Simulation summary

- anatase cell of 8 TiO2 units in which barium replaces 1 of the titanium atoms and 1 oxygen atom is missing, lowest-energy configuration found, zero stress, space group Cm, ideal anatase axes with a ≤ b: LDA (remark: not checked against measurements; the anatase cell is probably only metastable; the anatase cell is partly reconstructed; an anion lies between two sites, so this means little; functionals give different space groups; includes local shifts around the defects) average Ti polar off-centering along a 0.000 Å, average b-axis polar displacement of titanium atoms 0.164 Å, mean polar off-centring of titanium along the c axis 0.165 Å
- Si/Pd(100), Si areal density 1.6 nm⁻², minimum-energy site: RPBE on rescaled rev-vdW-DF2 geometries (remark: the same calculation in rev-vdW-DF2 missed its lab check on pure metals) adsorption energy (Si taken from solid Si, negative if exothermic) -2.15 eV
- Si in Fd-3m, No. 227, decohesion at a (100) layer of bismuth atoms substituting for silicon, bismuth sheet concentration 1.69/nm², equivalent to 1 in every 4 primitive planar cells, neutral supercell, split at an interlayer distance of 1.36 Å and then relaxed, Bi on the exposed face: r2SCAN (remark: on a k-mesh that may miss the band edges) calculated slab E_g (incl. surface states) 0.28 eV
- bare Cu(111) slab, reaction Ru(EtCp)(dmpd) → C14H19Ru* + H* (by C-H scission; Ru(EtCp)(dmpd) = (2,4-dimethylpentadienyl)(ethylcyclopentadienyl)ruthenium), at a gas pressure of 10 Pa, in a 0.88 nm² simulation cell: transition-state theory on r²SCAN+rVV10 (remark: this method missed its lab check on sticking probabilities; crowded by its periodic images) Arrhenius activation energy E_a with the adsorbed state as initial state, T = 250 °C 0.92 eV, log10 A (s⁻¹), reaction from the adsorbed state, 250 °C 12.5, log10 k_fwd (k_fwd in s⁻¹, adsorbed reactant) at 250 °C 3.7, lg(k_rev/s⁻¹), T = 250 °C 4.5, log10 of the reaction probability at 250 °C -3.1
- am-InGaZnO4, Ga atom (bonded to 5 O; 2.46 Å from the defect) at interstitial H (charge -1; as a hydroxyl; nearest metals Ga at 2.4 Å, Ga at 2.5 Å, Zn at 2.8 Å, Ga at 2.9 Å and Ga at 3.1 Å): r2SCAN (remark: not checked against measurements; a learned potential made the glass; metals trap two of the electrons, and in HSE06 such forms are almost never as stable as charge +1; without the cell's charged background, about 0.2 eV higher per unit of positive charge; with the core hole its sign may differ) initial-state chemical shift of the Ga 1s binding energy from its mean in the defect-free film 0.43 eV, initial-state chemical shift of the Ga 1s XPS binding energy from the same atom's defect-free value 0.47 eV
- reaction Ti(C6H6)2* → Ti(cyclo[CCHCHCHCHCH])(C6H6)* + H* on Si-terminated C54-TiSi2(111): rev-vdW-DF2 (remark: this method missed its lab check) E_TS − E_IS, with the adsorbed reactant as initial state 0.58 eV, E_TS relative to the gas-phase reactant -0.48 eV
- freestanding anatase (I41/amd) TiO2 (101) slab with 4 cation layers, 2 by 1 cell, each surface having taken up 1 NH3 for every 39 Å²: r²SCAN+rVV10 (remark: not checked against measurements) σ_surf along the 7.55 Å cell vector (tension-positive convention) 2.07 N/m, in-plane surface stress normal to the 7.55 Å lattice vector (positive = tensile) 1.27 N/m, magnitude of the surface stress f_xy (x along the 7.55 Å cell edge) 0.00 N/m
- alpha-quartz SiO2 in P3_221, No. 154, defect pair of carbon on the silicon site and nitrogen on the oxygen site, charge 0, spin 1/2, about C1 symmetry, nucleus: C with 3 O at 1.39 Å and 1 N at 1.43 Å, part of the defect, 1.43 Å from the atom with the most spin: HSE06 ¹³C hyperfine tensor eigenvalue with the smallest absolute value -24.9 MHz, principal ¹³C hyperfine coupling constant of intermediate magnitude -30.7 MHz, largest-magnitude principal component of the carbon-13 HFC tensor -32.0 MHz, core contribution to A_iso(¹³C) 3.24 MHz
- the gas-phase dissociative ionization e⁻ + AlI → Al + I⁺ + 2 e⁻: ωB97M-V//ωB97X-D3(BJ) (remark: not checked against measurements) thermochemical threshold E_th(0 K) 14.02 eV
- H atom transfer from adsorbed CH3CCH to the Si-terminated NiSi2(111) surface, leaving CH2CCH*: r²SCAN+rVV10//rev-vdW-DF2 (remark: the same calculation in rev-vdW-DF2 missed its lab check) E_TS − E_IS, with the adsorbed reactant as initial state 1.06 eV, E_TS relative to the gas-phase reactant -0.95 eV
- reactant complex of the gas-phase reaction Si(CH3)3(N(CH3)2) + cyclo[OSiH2OSiH2OSiH2OSiH2] → Si(CH3)3(OSiH2OSiH2OSiH2OSiH2N(CH3)2), singlet; second reactant: a molecular model of a siloxane ring of four Si; surface modeled: silica: ωB97X-D3(BJ) entropy relative to the separated reactants at 298 K and 1 bar -213.5 J/(mol K), Σq_Hirshfeld (atoms of reactant 1) 0.23 e
- CH2OH on Si-terminated Mo5Si3(110): RPBE//rev-vdW-DF2 (remark: the same calculation in rev-vdW-DF2 missed its lab check) formation energy (gas-phase references: CH4, H2O, H2) 1.71 eV
- Nb2O5 in non-crystalline form, one Ar atom, guest stationary in the most stable position of one cell, its centre 2.73 Å from the nearest atom of the empty glass, nearest guest–host pair Ar–O at 2.88 Å: r²SCAN+rVV10 (remark: a learned potential made the glass) guest harm. vib. freq. (highest, glass fixed) 160 cm⁻¹, 2nd highest harmonic normal-mode frequency of the gas species with the glass network fixed 140 cm⁻¹, 3rd largest harmonic wavenumber of the guest species with the host immobilized 90 cm⁻¹
- bare W(110) slab, 1-hexyne adsorbed, 1.13 nm² supercell: transition-state theory on rev-vdW-DF2//r²SCAN+rVV10 (remark: this method missed its lab check on desorption) Arrhenius desorption activation energy of the intact molecule at 250 °C 4.59 eV, log10[k_des,mol (s⁻¹)] at 150 °C -35.4, log10[k_des,mol (s⁻¹)] at 250 °C -24.9, log10[k_des,mol (s⁻¹)] at 350 °C -17.8, log10[k_des,mol (s⁻¹)] at 450 °C -12.7
- amorphous gallium-zinc oxide (1:1 Ga:Zn), Zn atom (bonded to 4 O; 3.77 Å from the defect) at interstitial H (charge -1; as H on metal; nearest metals Zn at 1.6 Å, Zn at 1.9 Å, Ga at 2.2 Å, Ga at 3.0 Å and Ga at 3.1 Å): HSE06 on r²SCAN geometries (remark: such values missed their lab check; a learned potential made the glass; usually not the lowest form at this charge) ⁶⁷Zn NMR quadrupolar coupling parameter C_Q -24.6 MHz
- wurtzite-structure Al0.75Sc0.25N containing 2.08 at.% magnesium and 2.08 at.% hafnium relative to total cations, cell and ions relaxed to zero stress, single Al34Sc12HfMgN48 SQS cell: LDA (remark: the same calculation in r2SCAN+rVV10 missed its lab check) optical dielectric constant normal to the c-axis 5.22, optical dielectric constant along the c-axis 5.49